Calculated properties

| formula | system | theory | remark | isotropic component of the ¹⁷⁷Hf hyperfine tensor [MHz] | axial part (A∥ − A_iso)/2 of the ¹⁷⁷Hf hyperfine tensor [MHz] |
|---|---|---|---|---|---|
| monoclinic hafnium oxide | point defect Cu_i, charge 0, spin 1/2, about C1 symmetry, nucleus: Hf with 7 O at 2.05 to 2.24 Å, 4.83 Å from the atom with the most spin | r2SCAN on HSE06 geometries | hardly checked against measurements for such a metal; this charge is never the stable one; the orbital term is left out, and may be large; the isotropic part lacks core polarization | 21.0 | -0.65 |